Calculated properties

ωB97M-V/SMD//B3LYP-D4 run on the aqueous cleavage of the Ge-Si bond of Ge(SiH3)2(OH)-SiH3 (a cluster model of SiGe) by F⁻ with NH4⁺, 3 further explicit waters, etchant at 1 mol/L, its parts already together, direct path with no adduct (remark: this method missed its lab check; no saddle was found, so a constrained structure stands in for it) finished: first transition-state electronic energy relative to the reactant asymptote (Ge–F formation, Ge–Si scission) = 94.9 kJ/mol
ωB97M-V/SMD//B3LYP-D4 run on Hf–O bond cleavage in Hf(OH)F2-OHf(OH)3 (a cluster model of HfO2) by HF together with H3O⁺ in aqueous solution, with 3 extra waters treated explicitly, 1 mol L⁻¹ preassembled etchant, metal first coordinates the incoming group (remark: this method missed its lab check; a structure keeps a stray imaginary mode; includes the metal's uptake of water; the metal may hold too few waters; forms with a further bridge, which can be much lower, were left out) finished: ΔE_elec of TS1 (Hf-F formation) vs. separated reactants = -216.2 kJ/mol
ωB97M-V/SMD//B3LYP-D4 run on wet-etch step in which aqueous HF2⁻ breaks the In-N bond of the InN cluster model In(OH)F(H2O)-NHIn(OH)2(H2O), 3 added explicit waters, c(etchant) = 1 mol/L, via initial addition of the new group to the metal (remark: this method missed its lab check; includes the metal's uptake of water; the metal may hold too few waters; forms with a further bridge, which can be much lower, were left out) finished: first transition-state electronic energy relative to the reactant asymptote (In–F formation, In–O scission) = -121.1 kJ/mol
ωB97M-V/SMD//B3LYP-D4 run on wet-etch step in which aqueous HF2⁻ breaks the Ge-O bond of the SiGe cluster model GeH(SiH3)2-OH, explicit solvation by 3 further H2O, 1 mol dm⁻³ etchant, by an associative mechanism (remark: this method missed its lab check; no saddle was found, so a constrained structure stands in for it) finished: ΔE_elec of TS1 (Ge-F formation) vs. separated reactants = -5.5 kJ/mol, TS3 electronic energy (Ge-O bond breaks, vs. free reactants) = -31.1 kJ/mol